Computed values

CdCa2O3 (P-3m1, no. 164) | mTASK | median energy of the optical transitions: 10.68 eV
Zn4Cu2Y3, film, in (001) orientation,, thickness: approx. 8 Å, indexing: ordered cell, substitution: Sc for outermost Y | HSE12s | calculated band gap: 0.00 eV
Ru3Co2Cu (Amm2), (010) surface, 3.9 Å film | PET-OMat-S (machine-learned potential) | surface energy: 2.55 J/m2
ordered GaP0.25As0.75 (P-4m2, no. 115), N replacing P (NP), 1 in every 4 substituted | PET-OMAD-S (machine-learned potential) | substitution energy: 0.98 eV
Zn4Ba3Ge2 (C2/m, no. 12), (110) slab, thickness t = 4.1 Å | PET-MAD-S 1.6 (machine-learned potential) | surface energy: 0.56 J/m2
Cr2Ti (Fd-3m, no. 227), Si replacing Ti (SiTi), 1 in every 8 substituted | r²SCAN+rVV10 | substitution energy: 0.12 eV
Co7NiSiGe3 (Pm), Al substituting for Ge (site 3 of 3), 1 in 6 | DFT (PBEsol) | density of states within about 0.4 eV of the Fermi level: 1.031 states/eV per atom | spin polarisation near the Fermi level: -14.44 % | net spin moment of the cell: 5.173 μB | largest spin moment on one atom: 0.530 μB
MnMg2Cl6, S replacing Cl (SCl) (next to 1 Mg and 2 Mn) in a sheet, 1 in every 18 substituted | DFT (PBEsol) (remark: doubtful) | electron affinity: 5.70 eV